Computed values

With HSE06 on r2SCAN geometries, we obtain for an O atom (bonded to 4 In; 2.58 Å from the defect) at an O vacancy holding one H (charge +1; as H on metal; the missing O was bonded to 2 In and 1 Ga; nearest metals In at 1.8 Å, In at 2.0 Å, Ga at 2.8 Å, In at 3.6 Å and Ga at 3.7 Å) in amorphous indium-gallium oxide (1:1 In:Ga) (remark: such values missed their lab check; a learned potential made the glass; includes a lasting rearrangement of the glass) a ¹⁷O C_Q of -2.45 MHz.
With PBE0-D3(BJ), we obtain for the gas-phase reaction BH2(OSiMe3) → BH + SiMe3(OH) a modulus of the imaginary harmonic frequency of the transition structure of 1370 1/cm, a breaking B-H bond length in the transition state of 1.549 Å, a breaking B-O bond length in the transition state of 1.540 Å and an O···H separation in the TS structure for the nascent bond of 1.053 Å.
Calculations on a Ge–vacancy defect pair (Ge_Al–V_O) in alpha-aluminum(III) oxide (space group #167) (charge 0, spin 1/2, about C1 symmetry, nucleus: Al with 5 O at 1.82 to 1.98 Å, 3.18 Å from the atom with the most spin) with DFT-HSE06 (remark: the isotropic part lacks core polarization) yield a smallest-magnitude principal component of A(²⁷Al) of 96.2 MHz, a ²⁷Al principal hyperfine constant Aii (middle in magnitude) of 96.4 MHz and a largest-magnitude principal component of A(²⁷Al) of 122 MHz.
With ωB97X-D3(BJ), we obtain for gaseous ZrCl3I (name: trichloroiodozirconium) a Zr(center)–Cl(ligand) distance of 2.310 Å, a distance between the zirconium and iodine atoms of 2.646 Å, a smallest Cl–Zr–Cl valence angle of 109 °, a maximum Cl-Zr-Cl angle of 110 °, a smallest angle subtended at zirconium by its chlorine and iodine neighbours of 109 ° and a widest Cl–Zr–I angle of 110 °.